Calculated properties

MgCaB<sub>8</sub> (Pmn2<sub>1</sub>), (001)-plane biaxial strain: -0.5%
functional: DFT (LDA)
remark: doubtful: the gap is so narrow that the bands may be crossed or inverted
computed lowest direct bandgap: 1.191 eV

Pt<sub>2</sub>Ti<sub>2</sub>SiGe (P-4m2)
functional: DFT (PBE)
computed lowest direct bandgap: 0.907 eV

Hf<sub>4</sub>Se<sub>7</sub>Te (Pm), +3% biaxial strain parallel to (001), zero out-of-plane strain
functional: DFT (PBE)
remark: doubtful: the gap is so narrow that the bands may be crossed or inverted
computed lowest direct bandgap: 0.159 eV

Al<sub>4</sub>S<sub>3</sub>Se<sub>3</sub> (P2/m), ε_[100] = +0.75%, uniaxial
functional: HSE06@PBE
computed lowest direct bandgap: 1.386 eV

β-SiC
functional: GW (G0W0 from PBE)
computed lowest direct bandgap: 5.602 eV
measured: smallest direct gap = 6.0 eV (cubic, 300 K)

MoWSe<sub>4</sub>, two-dimensional crystal, +2.25% in-plane uniaxial strain perpendicular to the shortest lattice vector
functional: WC
computed lowest direct bandgap: 1.387 eV

Ta<sub>2</sub>SrBa<sub>3</sub>O<sub>9</sub> (P-3m1)
functional: HSE06@PBE
computed lowest direct bandgap: 5.390 eV

MgZn5O6 (P-4m2), -0.75% uniaxial strain along [100]
functional: PBE+D3
computed lowest direct bandgap: 0.924 eV